Simulation summary

RbPbCl3 (rubidium lead chloride) [R-3] / HSE06 hybrid DFT / theoretical smallest direct gap: 4.73 eV / theoretical energy gap including spin-orbit interaction: 4.06 eV / theoretical lowest direct bandgap including spin-orbit interaction: 4.19 eV
Cs2SbBr5 [I4mm] / HSE06 hybrid DFT / theoretical smallest direct gap: 3.66 eV / theoretical energy gap including spin-orbit interaction: 3.23 eV / theoretical lowest direct bandgap including spin-orbit interaction: 3.58 eV
Hg2As3Br [C2/c] / r²SCAN+rVV10 / theoretical smallest direct gap: 1.44 eV / theoretical energy gap including spin-orbit interaction: 1.16 eV
TlPb2BrF4 [P4/mmm] / r2SCAN meta-GGA / theoretical smallest direct gap: 3.35 eV / theoretical energy gap including spin-orbit interaction: 2.96 eV